Computed values

Compound, Space group, Theory, Remark, Highest-frequency Γ mode without LO–TO splitting [1/cm]
In3GaSe2S2, Cm, DFT (LDA), without LO-TO splitting, 291